First-principles data

r2SCAN+rVV10 predicts that InCuTeS in #9 has a mean Bader charge (Cu) of 0.38 e, a mean Bader charge (In) of 1.04 e, a mean Bader charge (Te) of -0.52 e and a mean Bader charge (S) of -0.91 e. DFT-r2SCAN predicts that Rh2EuP2 in #139 has a mean Bader charge (Eu) of 1.38 e, a mean Bader charge (Rh) of -0.25 e and a mean Bader charge (P) of -0.44 e. DFT-r2SCAN predicts that PtIrCoTa in #47 has a mean Bader charge (Ta) of 1.67 e, a mean Bader charge (Co) of 0.18 e, a mean Bader charge (Ir) of -0.88 e and a mean Bader charge (Pt) of -0.97 e. r2SCAN+rVV10 gives SrBi2O7B2 in #176 a mean Bader charge (Sr) of 1.65 e, a mean Bader charge (Bi) of 1.96 e, a mean Bader charge (B) of 2.40 e and a mean Bader charge (O) of -1.48 e. r2SCAN+rVV10 predicts that WTlCsS4 in #11 has a mean Bader charge (Cs) of 0.84 e, a mean Bader charge (Tl) of 0.68 e, a mean Bader charge (W) of 1.82 e and a mean Bader charge (S) of -0.83 e. DFT-r2SCAN predicts that AgSc6C4 in #63 has a mean Bader charge (Sc) of 1.66 e, a mean Bader charge (Ag) of -1.34 e and a mean Bader charge (C) of -2.16 e. DFT-r2SCAN predicts that CuMg2Ba2P3 in #194 has a mean Bader charge (Ba) of 1.33 e, a mean Bader charge (Mg) of 1.60 e, a mean Bader charge (Cu) of 0.00 e and a mean Bader charge (P) of -1.96 e. r2SCAN+rVV10 predicts that C7H6Cl3NO in #19 has a mean Bader charge (C) of 0.35 e, a mean Bader charge (H) of 0.08 e, a mean Bader charge (O) of -1.17 e, a mean Bader charge (N) of -1.31 e and a mean Bader charge (Cl) of -0.17 e. r2SCAN+U gives MnNa2Si2O6 in #58 a mean Bader charge (Na) of 0.89 e, a mean Bader charge (Mn) of 1.57 e, a mean Bader charge (Si) of 3.32 e and a mean Bader charge (O) of -1.67 e. DFT-r2SCAN predicts that K2Na2Eu4Nb2O13 in C2/c has a mean Bader charge (K) of 0.85 e, a mean Bader charge (Na) of 0.87 e, a mean Bader charge (Eu) of 2.07 e, a mean Bader charge (Nb) of 2.70 e and a mean Bader charge (O) of -1.32 e. DFT-r2SCAN predicts that Sc3InO in Imma has a mean Bader charge (Sc) of 1.15 e, a mean Bader charge (In) of -1.87 e and a mean Bader charge (O) of -1.59 e. r2SCAN+U gives Np2Cs5F12 in #2 a mean Bader charge (Cs) of 0.92 e, a mean Bader charge (Np) of 2.62 e and a mean Bader charge (F) of -0.82 e.